Computed values

r²SCAN run on Fe8Al7Pt (space group No. 227), well-separated dopants finished: density of states within about 0.4 eV of the Fermi level = 0.904 states/eV per atom, spin polarisation near the Fermi level = -62.27 %, net spin moment of the cell = 32.78 μB, largest spin moment on one atom = 2.283 μB
PBEsol+SOC run on YFeC (space group P42/mmc), Sr substituting for Y, 1 in 8 finished: density of states within about 0.4 eV of the Fermi level = 0.871 states/eV per atom, largest spin moment on one atom = 1.533 μB, largest orbital moment on one atom, in size = 0.055 μB